First-principles data

When monoclinic B4N3P (space group Pm, No. 6) is calculated with r²SCAN, the directional harmonic mean hole mass ⟨1/mh*⟩⁻¹ is 0.299 m₀. When rhombohedral NaLi2Ac3Sb3H3 (space group R3, No. 146) is calculated with r²SCAN, the directional harmonic mean hole mass ⟨1/mh*⟩⁻¹ is 0.944 m₀, the Hill shear modulus is 36.07 GPa, the E_Hill is 88.28 GPa, the largest normal-mode wavenumber at the simulation cell's Brillouin-zone center is 812.6 1/cm, the ΔE_mix vs. P3m1 LiAcSbH and P3m1 NaAcSbH is 2.421 meV per atom and the Voigt-Reuss-Hill Poisson ratio ν_VRH is 0.224. When rhombohedral Sc3Ga2Al2N7 (space group R-3m, No. 166) is calculated with r²SCAN, the directional harmonic mean hole mass ⟨1/mh*⟩⁻¹ is 0.582 m₀. We ran r2SCAN+D3(BJ)-ATM on monoclinic CaSn2O5 (space group C2/c, No. 15) and found that its directional harmonic mean hole mass ⟨1/mh*⟩⁻¹ is 2.253 m₀. We ran BLYP on tetragonal MgCdZn2Se4 (space group I-42m, No. 121) and found that its directional harmonic mean hole mass ⟨1/mh*⟩⁻¹ is 0.288 m₀. When rhombohedral HgZn4S2Se3 (space group R3m, No. 160) is calculated with DFT-LDA, the directional harmonic mean hole mass ⟨1/mh*⟩⁻¹ is 0.193 m₀. When Cu2Al2S3Te (space group C2) is calculated with MVS, the directional harmonic mean hole mass ⟨1/mh*⟩⁻¹ is 0.641 m₀. When Mg3Se2Te (space group Imm2) is calculated with HLE16 (remark: doubtful), the directional harmonic mean hole mass ⟨1/mh*⟩⁻¹ is 0.992 m₀.